Calculated properties

With r2SCAN, we obtain for Sn₄Pd₇NiHf₄ [P4̄3m, cubic] (remark: doubtful: the cell and its end members may not have kept one structure) an energy of mixing from HfPd2Sn and HfNi2Sn in the Fm-3m structure of 9.892 meV/atom.